NiScF6 [C2]; r²SCAN+U; mass density 3.85 g/cc; decomposition energy ΔE_d (compound minus competing phases) 47 meV/atom
Mg4ZnS5 [R-3m]; HSE06; calculated VBM–CBM gap 2.9 eV
TiCuAs [P-62m]; r2SCAN; mass density 7.12 g/cc; decomposition energy ΔE_d (compound minus competing phases) 193 meV/atom; cohesive energy of the solid 4.33 eV atom⁻¹; DOS(E_F) 0.45 per eV per atom
Rb3La2Ta3O12 [R-3m]; r2SCAN; mass density 7.26 g/cc; decomposition energy ΔE_d (compound minus competing phases) 86 meV/atom; cohesive energy of the solid 6.41 eV atom⁻¹